First-principles data

With r²SCAN+rVV10, we obtain for TaOI2 (C2/m) an exfoliation energy of 16.0 meV/Å^2.
With r²SCAN+rVV10, we obtain for LaBr3(ClO2)2 (#10) an exfoliation energy of 10.0 meV/Å^2.